With PBE, we obtain for La5Ni4P5 in R-3m a net magnetic moment μ of 0.00 μB/atom. Calculations on Mn2IrIn in P4/mmm with r2SCAN yield a net magnetic moment μ of 0.00 μB/atom. With r2SCAN, we obtain for La2Be2O5 in Ima2 a net magnetic moment μ of 0.00 μB/atom. With r2SCAN, we obtain for Ti2ReB3 in Cmcm a net magnetic moment μ of 0.00 μB/atom. Calculations on Rb3Co2O5 in Ama2 with r²SCAN+U (remark: the magnetic order is undecided) yield a net magnetic moment μ of 0.10 μB/atom. With r2SCAN, we obtain for ScCuSi in P63mc a net magnetic moment μ of 0.00 μB/atom. Calculations on La2Co2O5 in Pmc21 with r2SCAN yield a net magnetic moment μ of 0.00 μB/atom. With r2SCAN, we obtain for Li2AuSn2 in I41/amd a net magnetic moment μ of 0.00 μB/atom.